{"compound": "Q³ α-cristobalite SiO₂(101) surface (4.9 SiOH nm⁻²)", "system": "band of the torsion of OH bonded to Si (2 modes per cell) at the reacting site before the step Hf-O-H* + SiCl4 → Hf-O-SiCl3* + HCl (earlier: HfCl4 binds at O-H and loses Cl as HCl, then H2O replaces the grafted group's Cl with OH, releasing HCl (three times)), cell covering 1.6 square nanometres", "method": "PBEsol", "remark": "not checked against measurements; rough, from few k-points", "infrared band strength per cell, summed over the two in-plane axes [km/mol]": 220}
{"compound": "(110)-oriented silicon with hydrogen surface termination outside the reaction site", "system": "band of the antisymmetric B-H stretch of BH2 bonded to Si (one mode per cell) at the reacting site after the step BH3(g) → BH2* + H* (at two bonded surface atoms (bare Si and bare Si)), cell covering 1.3 square nanometres", "method": "PBEsol", "remark": "not checked against measurements; the product may have lower forms; rough, from few k-points", "infrared band strength per cell, summed over the two in-plane axes [km/mol]": 63}
{"compound": "fluorinated monoclinic HfO2(-111), with 18.3 F per nm²", "system": "band of the antisymmetric Hf-F stretch of F bonded to three Hf (mixed with the Hf-F stretch of F bonded to two Hf; 3 modes per cell), cell covering 1.3 square nanometres", "method": "PBEsol", "remark": "not checked against measurements", "IR intensity per cell with the field normal to the surface [km/mol]": 4.4}
{"compound": "β-Si3N4(0001) with 6.0 NH2 and 6.0 NH per nm²", "system": "band of the Si-N stretch of NH2 bonded to Si (mixed with the motion of the slab's own bonds; skeletal bend at Si bonded to four N; 9 modes per cell), 1.5 nm² cell", "method": "PBEsol", "remark": "not checked against measurements; rough, from few k-points", "infrared band strength per cell, summed over the two in-plane axes [km/mol]": 400}
{"compound": "otherwise H-covered Ge(001)-2×1, with its top layer of Si", "system": "band of the antisymmetric stretch of H bonded to two Si (one mode per cell) at the reacting site after the step Cl* + H* → HCl(g) (with both atoms from the first of two neighbouring top atoms that aren't dimerised (SiH-Cl and SiH-H); each site atom also has an outer H), 2.6 nm² cell", "method": "PBEsol", "remark": "not checked against measurements; the product may have lower forms; rough, from few k-points", "infrared band strength per cell, summed over the two in-plane axes [km/mol]": 2800}